Simulation summary

Formula & System & Functional & Remark & Result \\
\hline
gaseous NMe2 & name: dimethylaminyl radical & PBE0-D3(BJ)//ωB97X-D3(BJ) & a ground state's spin is unsure; the ion is taken intact, though it has a lower isomer & IP_ad 8.69 eV \\
gaseous Ga(NMe2)3 & name: tris(dimethylamido)gallium & PBE0-D3(BJ)//ωB97X-D3(BJ) & not checked against measurements & IP_ad 7.15 eV; adiabatic electron affinity (AEA) 0.16 eV; vertical electron detachment energy of the anion 0.98 eV \\
gaseous RuO2Br & name: bromodioxoruthenium & CCSD(T)//ωB97X-D3(BJ) & not checked against measurements; a ground state's spin is unsure & IP_ad 10.24 eV \\
gaseous ScCl2(SMe2) & name: dichloro(dimethyl sulfide)scandium & ωB97M-V//ωB97X-D3(BJ) & not checked against measurements & IP_ad 6.08 eV \\
gaseous AlBr2(NHMe2) & name: dibromo(dimethylamine)aluminium & ωB97M-V//ωB97X-D3(BJ) & not checked against measurements & IP_ad 5.70 eV \\
gaseous SbH(OEt) & name: ethoxohydridoantimony & ωB97M-V//ωB97X-D3(BJ) & not checked against measurements & IP_ad 7.61 eV \\
gaseous SiFBr2 & name: dibromofluorosilyl radical & B2GP-PLYP-D3(BJ)//ωB97X-D3(BJ) & - & IP_ad 7.89 eV \\
gaseous RuI2(CO)3 & name: tricarbonyldiiodoruthenium & r2SCAN-D4//ωB97X-D3(BJ) & not checked against measurements & adiabatic ionisation potential (AIP) for forming the rearranged cation 8.16 eV; adiabatic electron affinity (AEA) 3.07 eV \\